Calculated properties

1. thermal Ir ALD process (precursor: (1,5-cyclooctadiene)(ethylcyclopentadienyl)iridium(I), reactant: H2O, substrate: Ir(100)), doses: 10 Pa for 2 s then 100 Pa for 10 s, with 5 s purges, cod: 1,5-cyclooctadiene: a mean-field microkinetic model on r²SCAN+rVV10//rev-vdW-DF2 (worse than guessing on published processes) (remark: this model missed its lab check; the model has no sink for the precursor's carbon, so any that stays limits growth; no growth of Ir, with solid C favoured; that may be false, as this functional puts deposition too far uphill) net Ir GPC at 200 °C 0.00 atoms/nm²